First-principles data

amorphous HfO2 with 6.7×10¹⁴ OH/cm², tetrakis(dimethylamido)hafnium adsorbed on a full inhibitor layer of benzotriazole (bound by benzotriazole + OH* → C6H4N3* + H2O; 4.2 per nm²), less one molecule per cell,, 1.19 nm² cell by ωB97M-V//r²SCAN+rVV10 (remark: not checked against measurements; one patch of a glass that a learned potential made) → E_ads of the molecule (negative = bound) -0.91 eV